With r²SCAN+rVV10, we obtain for the reaction Ge-Se + CH3OH → Ge-OCH3 + H-Se of one molecule with one Ge-Se bond in vitreous GeSe (at one 2.58 Å bond picked as typical, with the attacked Ge bonded to 2 Se and 1 Ge, and the leaving Se to 3 Ge at angles of 92° and 93° to the bond, with the molecule beside it, before it reacts) (remark: a learned potential made the glass) a distance from the attacked Ge to the leaving Se of 2.57 Å, a distance from the attacked Ge to the molecule's O of 3.41 Å, a distance from the molecule's O to the transferred H of 0.98 Å and a distance from the leaving Se to the transferred H of 5.26 Å.